DFT results

r2SCAN run on RaSiI [I-4] finished: ΔEf = -1.16 eV atom⁻¹
r²SCAN+rVV10 run on GaAl(H₂S)BrCl₅·H₂O [P2₁] finished: ΔEf = -1.19 eV atom⁻¹